{"compound": "Tl₂PbFeBr₆", "space_group": "P1̄", "method": "r2SCAN+U+rVV10", "cell volume per atom [Å3/atom]": 32.1}
{"compound": "K3AuO3", "space_group": "P21/c", "method": "r2SCAN", "cell volume per atom [Å3/atom]": 18.4}
{"compound": "SrLa₂Ni", "space_group": "R3m", "method": "r2SCAN", "cell volume per atom [Å3/atom]": 37.9}
{"compound": "Cu₃(SeO₃)₂I₂", "space_group": "C2/m", "method": "r2SCAN+U+rVV10", "cell volume per atom [Å3/atom]": 18.6}
{"compound": "In₅Bi₂Te", "space_group": "Cm", "method": "r2SCAN+rVV10", "cell volume per atom [Å3/atom]": 29.0}
{"compound": "Na₂PaPo₃", "space_group": "C2/m", "method": "r2SCAN+rVV10", "cell volume per atom [Å3/atom]": 34.5}
{"compound": "SrPtZn", "space_group": "Pnma", "method": "r2SCAN", "cell volume per atom [Å3/atom]": 21.8}
{"compound": "Lu₃Ru₂Cu", "space_group": "P4/mmm", "method": "r2SCAN", "cell volume per atom [Å3/atom]": 18.5}
{"compound": "BaSr2Ge", "space_group": "Cmcm", "method": "r2SCAN", "cell volume per atom [Å3/atom]": 42.9}
{"compound": "Zr₃CoAl₃Ge₂", "space_group": "P6̄2m", "method": "r2SCAN", "cell volume per atom [Å3/atom]": 16.9}
{"compound": "La3GeS2", "space_group": "Immm", "method": "r2SCAN+rVV10", "cell volume per atom [Å3/atom]": 27.2}
{"compound": "C₅H₃Ag₂N₂O₅V", "space_group": "P1̄", "method": "r2SCAN+rVV10", "cell volume per atom [Å3/atom]": 10.9}